Computed values

monoclinic HfO2 [P21/c], Ir on Hf's site, net spin 1 μB at charge -4 and 0 μB at charge -5, in a metastable form at charge -5 by r2SCAN (remark: one charge is never the lowest (negative U); an unsure charge correction; such energies were too low in their lab check) => vertical photoionization energy (electron release from charge -5) 1.42 eV
α-quartz SiO2 [P3221], Sn on Si's site, net spin 0 μB at charge 0 and 1 μB at charge -1 by r2SCAN (remark: the same atoms are lower as another defect; such energies were too low in their lab check) => vertical photoionization energy (electron release from charge -1) 3.37 eV, vertical emission energy if radiative (hole capture at charge -1) 3.24 eV
beta-Ga2O3 [C2/m], Fe on Ga's site, on the Ga site with 6 O neighbours at a mean 2.00 Å, net spin 5 μB at charge 0 and 4 μB at charge -1 by DD-r2SCAN (remark: this level is far from its measurements; such values missed their lab check) => vertical photoionization energy (electron release from charge -1) 2.02 eV
β-silicon nitride [P63/m], Ta substitutional on Si (TaSi), M_tot = 1 μ_B at q = -2, M_tot = 0 μ_B at q = -3 by HSE06 (remark: such energies were too low in their lab check) => vertical photoionization energy (electron release from charge -3) 2.01 eV, vertical emission energy if radiative (hole capture at charge -3) 3.76 eV